First-principles data

Formula	Symmetry	Functional	Calculated energy gap [eV]
hexagonal Rb3Bi	P63/mmc	DFT-HSE06	0.3
Sr2Zn2Sb3	No. 12	DFT-HSE06	0.4